{"formula": "δ-Pd₂Al₃", "case": "Al-site W (W_Al) (6-fold site), W doping level: 5.56%", "xc": "r2SCAN-L", "density of states within about 0.4 eV of the Fermi level [states/eV per atom]": 0.377}
{"formula": "TaWCr₂", "sg": "Fm3̄m", "xc": "DFT (r2SCAN)", "density of states within about 0.4 eV of the Fermi level [states/eV per atom]": 0.598}
{"formula": "Ta2Nb3CN4", "sg": "P-6m2", "case": "V substituting for Nb (site 2 of 2), 1 in 12", "xc": "mBEEF", "density of states within about 0.4 eV of the Fermi level [states/eV per atom]": 0.303}
{"formula": "Zr2Ta2WC5", "sg": "Cm", "case": "Hf substituting for Zr (site 2 of 2), 1 in 6", "xc": "DFT (r2SCAN)", "density of states within about 0.4 eV of the Fermi level [states/eV per atom]": 0.279}
{"formula": "La₄IrPdTe₂", "sg": "P2/m", "case": "neutral Te antisite on the Ir site (Te_Ir), 32-atom host supercell", "xc": "DFT (r2SCAN)", "density of states within about 0.4 eV of the Fermi level [states/eV per atom]": 0.649}
{"formula": "La₂Pt₄Ga₃Si", "sg": "P4̄m2", "xc": "DFT-PBEsol", "density of states within about 0.4 eV of the Fermi level [states/eV per atom]": 0.564}
{"formula": "A15 elemental chromium", "case": "substitutional Mg (Mg_Cr) (12-fold site), Mg doping level: 3.12%", "xc": "DFT (r2SCAN)", "density of states within about 0.4 eV of the Fermi level [states/eV per atom]": 0.806}
{"formula": "Sc₂Rh₅B₂Ge", "sg": "P4/mbm", "case": "Ge-site As (As_Ge), 1-in-4 replacement", "xc": "DFT-PBEsol", "density of states within about 0.4 eV of the Fermi level [states/eV per atom]": 0.274}
{"formula": "SrMg₁₁Pt", "sg": "P1̄", "case": "neutral Sr antisite on the Mg site (Sr_Mg) (next to 8 Mg and 2 Pt), 26-atom host supercell", "xc": "vdW-DF-cx", "density of states within about 0.4 eV of the Fermi level [states/eV per atom]": 0.486}
{"formula": "Au9AgIn2", "sg": "P4/mmm", "xc": "DFT-PBEsol", "density of states within about 0.4 eV of the Fermi level [states/eV per atom]": 0.315}
{"formula": "V3S4", "sg": "P63/m", "case": "Cl substituting for S (4-fold site), 1 in 16", "xc": "hybrid DFT (HSE06)", "density of states within about 0.4 eV of the Fermi level [states/eV per atom]": 0.174}
{"formula": "LaAg6Al6", "sg": "C2/m", "xc": "r2SCAN-L", "density of states within about 0.4 eV of the Fermi level [states/eV per atom]": 0.326}
{"formula": "Sc3Cu2Al7", "sg": "C2/m", "case": "neutral Sc vacancy (16-fold site), 36-atom cell", "xc": "DFT (LDA)", "density of states within about 0.4 eV of the Fermi level [states/eV per atom]": 0.430}
{"formula": "Ta₄Nb₂Si₂C₇P", "sg": "Cm", "case": "intermediate defect pair", "xc": "hybrid DFT (HSE06)", "density of states within about 0.4 eV of the Fermi level [states/eV per atom]": 0.251}
{"formula": "Sc₂Ir₅P₂", "sg": "P4/mmm", "case": "neutral Ir vacancy (V_Ir) (14-fold site), 36-atom host supercell", "xc": "DFT (r2SCAN)", "density of states within about 0.4 eV of the Fermi level [states/eV per atom]": 0.337}
{"formula": "BaLaPd₂Ga₂", "sg": "P3̄m1", "case": "Pd-site Au (Au_Pd), 1-in-8 replacement", "xc": "DFT-PBEsol", "density of states within about 0.4 eV of the Fermi level [states/eV per atom]": 0.780}